Computed values

Y2Ni6B [Fm-3m]; HSE06; calculated energy gap 0.0 eV
V₈Pt(101) slab [I4/mmm], 11.4 Å slab; optB88-vdW; calculated energy gap 0.0 eV